Simulation summary

| Compound | Symmetry | Case | Theory | Remark | Isotropic ¹⁷⁷Hf hyperfine coupling a [MHz] | Axial ¹⁷⁷Hf hyperfine coupling b (A∥ = a + 2b) [MHz] |
|---|---|---|---|---|---|---|
| monoclinic HfO2 | P21/c | vacancy of O next to a vacancy of O, charge +1, spin 1/2, on the O site with 4 Hf at a mean 2.20 Å and the O site with 3 Hf at a mean 2.08 Å, about C1 symmetry, nucleus: Hf with 5 O at 2.03 to 2.23 Å, 3.43 Å from the atom with the most spin | r2SCAN on HSE06 geometries | hardly checked against measurements for such a metal; the orbital term is left out, and may be large; the isotropic part lacks core polarization | -13.6 | 7.93 |